| Formula | System | Method | Remark | Result |
|---|---|---|---|---|
| corundum (Al2O3) | Ta at the Al position (TaAl), μ_tot(q = +1) = 1 μB, μ_tot(q = 0) = 2 μB | DD-r2SCAN | such values missed their lab check | relaxation energy in charge state +1, from the equilibrium geometry of charge state 0 1.23 eV; HR factor, q = +1, starting at the q = 0 geometry 16; effective phonon energy ħΩ in charge state +1, along the +1/0 configuration coordinate 71 meV; relaxation energy in charge state 0, from the equilibrium geometry of charge state +1 1.24 eV; HR factor, q = 0, starting at the q = +1 geometry 16; effective phonon energy ħΩ in charge state 0, along the +1/0 configuration coordinate 67 meV |
| gaseous RhCl(PF3)2 | 10 Pa partial pressure, N2 buffer gas at 100 Pa | r2SCAN-D4//PBE0-D3(BJ) | not checked against measurements | lg of the equilibrium fraction of formula units occurring as monomers at 100 °C -9.4; lg of the equilibrium fraction of formula units occurring as monomers at 200 °C -5.8; lg of the equilibrium fraction of formula units occurring as monomers at 300 °C -3.5; lg of the equilibrium fraction of formula units occurring as monomers at 400 °C -1.9 |